clean molybdenum (110) surface, (tert-butylimido)tris(dimethylamido)tantalum adsorbed on a full inhibitor layer of butanethiol (bound by BuSH → C4H9S* + ½ H2; 5.9 per nm²), less one molecule per cell,, in-plane cell area 1.54 nm²; optB88-vdW//r2SCAN+rVV10 (remark: not checked against measurements; its electronic state is in doubt); molecular adsorption energy (negative if bound) -0.98 eV